DFT results

La(111)–SrF₂(111) interface | r2SCAN+rVV10 with HSE06 band edges | electron barrier 1.89 eV
V(110)–LaScO₃(001) interface | r2SCAN+rVV10 (remark: this method failed a lab check: a work of adhesion's change between two substrates) | work of separation 2.52 J/m² | work of adhesion (at most twice the metal's surface energy) 2.52 J/m² | contact angle 98.0 degrees
TaN(101̄1) (P6̄2m)/cubic HfO₂(110) | r2SCAN+rVV10 | shortest distance across 1.89 Å | interface dipole 1.39 eV
Si0.71875Ge0.28125/Si0.28125Ge0.71875 on Si0.625Ge0.375(001) | HSE06 + SOC | electron barrier from the first layer into the second 0.269 eV | hole barrier from the first layer into the second -0.417 eV | theoretical first layer's gap 0.959 eV | theoretical second layer's gap 0.811 eV
CuPd(110) on LiTaO3(10−10) (lithium niobate structure) | r2SCAN+rVV10 with HSE06 band edges | electron barrier 1.88 eV
monolayer PtTeSe stacked on monolayer PdS₂ | HSE06 with r2SCAN's spin-orbit shift | theoretical lower sheet's gap 2.21 eV | theoretical upper sheet's gap 1.13 eV
orthorhombic MgB₇(001)/orthorhombic GeSe(001) | r2SCAN+rVV10 | work of separation 1.47 J/m² | shortest distance across 2.07 Å | interface dipole 0.0176 eV
cubic BeS(110) with a hexagonal AuSn(0001) overlayer | r2SCAN+rVV10 with HSE06 band edges (remark: this method failed a lab check: a barrier's change between two metals on one substrate) | electron barrier 1.82 eV | hole barrier 2.26 eV
cubic Ir(110)/D8m W₅Si₃(110), coincidence cell 3 | r2SCAN+rVV10 | work of separation 5.84 J/m² | shortest distance across 2.27 Å | contact potential -0.0441 eV
Fd-3m TiW(100) [bcc (100)] on Pnma NiSi(001) | r2SCAN+rVV10 | work of separation 4.55 J/m² | shortest distance across 2.40 Å | contact potential -0.793 eV
face-centered cubic Au(111)/tetragonal LiOH(001) | r2SCAN+rVV10 | shortest distance across 2.54 Å | interface dipole 0.963 eV
Mn₃Ta₂Ge (P6₃/mmc, hexagonal), partner: sapphire(0001) | r2SCAN+rVV10 | work of adhesion to sapphire(0001) by r2SCAN+rVV10 3.67 J/m²